I6Pb5S2 in #12, 2D slab, 2 layers by rVV10 → directionally averaged hole effective mass (harmonic mean) 1.070 m_0
Ga6AsP4Sb in P1 by DFT-PBEsol → directionally averaged hole effective mass (harmonic mean) 0.172 m_0, Ga6P5Sb–Ga6As5Sb mixing energy (Cm endmembers as reference) -0.518 meV per atom
Bi5As3Se12 in Pm by DFT-PBEsol (remark: doubtful: it relaxed to a cell whose proportions differ from the given one's by over 8%) → directionally averaged hole effective mass (harmonic mean) 0.794 m_0, Bi2Se3–As2Se3 mixing energy (Pnma endmembers as reference) 29.03 meV per atom
Hf3PtS8 in #10, 2D slab, 1 layer by r2SCAN+D3(BJ) → directionally averaged hole effective mass (harmonic mean) 0.486 m_0
Al2N4ScY in #160 by DFT-PBEsol (remark: doubtful: the gap is so narrow that the bands may be inverted) → directionally averaged hole effective mass (harmonic mean) 0.413 m_0
Br4CrLi in #10, 2D slab, 1 layer by HISS → directionally averaged hole effective mass (harmonic mean) 0.920 m_0, largest atomic spin magnetic moment 3.049 μ_B
TeO3 in C2/m by r2SCAN+D3(BJ) → directionally averaged hole effective mass (harmonic mean) 2.859 m_0
AuRbS2 in #127 by DFT-r2SCAN (remark: doubtful) → directionally averaged hole effective mass (harmonic mean) 1.002 m_0
Pb3Te2Br2 in P-1 by DFT-r2SCAN → directionally averaged hole effective mass (harmonic mean) 0.370 m_0
In7GaAl2P6As4 in C2 by DFT-r2SCAN → directionally averaged hole effective mass (harmonic mean) 0.192 m_0, In4AlP3As2–Ga4AlP3As2 mixing energy (I-4m2 endmembers as reference) 5.518 meV per atom
Al8C2O3S5 in #1 by DFT-PBEsol → directionally averaged hole effective mass (harmonic mean) 1.429 m_0
AsCoP in #14 by DFT-PBEsol → directionally averaged hole effective mass (harmonic mean) 0.459 m_0, median optical transition energy 2.748 eV
AuI (gold(I) iodide) in #12, 2D slab, 4 layers by r2SCAN+D3(BJ) (remark: doubtful) → directionally averaged hole effective mass (harmonic mean) 0.261 m_0
S4Se2Sn2Zr in #12 by BEEF-vdW (remark: doubtful) → directionally averaged hole effective mass (harmonic mean) 0.595 m_0
F4H2K3Sc in #12 by DFT-r2SCAN (remark: doubtful) → directionally averaged hole effective mass (harmonic mean) 2.021 m_0
CaGeSr in #189 by DFT-HSE06 (remark: doubtful: the gap is so narrow that the bands may be inverted) → directionally averaged hole effective mass (harmonic mean) 0.074 m_0
CaAlGeO4F in C2/c by DFT-HSE06 → directionally averaged hole effective mass (harmonic mean) 2.390 m_0, Hill shear modulus 67.83 GPa, Hill Young's modulus E_H 171.5 GPa, isotropic Poisson ratio (VRH) 0.264, v_L (polycrystal) 7.248 km s⁻¹, polycrystalline shear wave velocity 4.103 km s⁻¹
HfS3SeZr in #12 by DFT (LDA) → directionally averaged hole effective mass (harmonic mean) 0.280 m_0
K3Li2Na2RbTe4 in #42 by WC (remark: doubtful) → directionally averaged hole effective mass (harmonic mean) 0.679 m_0
LiNaTe2Zn in #156 by DFT-r2SCAN → directionally averaged hole effective mass (harmonic mean) 0.463 m_0
Al3N2As in Cmc21 by DFT-PBEsol (remark: doubtful) → directionally averaged hole effective mass (harmonic mean) 0.875 m_0
CaHg3Mg2O6 in #12 by DFT-HSE06 → directionally averaged hole effective mass (harmonic mean) 1.257 m_0, Hill shear modulus 27.45 GPa, Hill Young's modulus E_H 74.76 GPa, maximum phonon frequency at Γ (simulation cell) 689.5 cm-1, MgHgO2–CaHgO2 mixing energy (R-3m endmembers as reference) 16.71 meV per atom, isotropic Poisson ratio (VRH) 0.362
Fr2H2Pt in #139 by DFT-PBEsol (remark: doubtful) → directionally averaged hole effective mass (harmonic mean) 0.960 m_0
Ag3Ga4InS8 in #83 by DFT-r2SCAN → directionally averaged hole effective mass (harmonic mean) 0.873 m_0, median optical transition energy 4.990 eV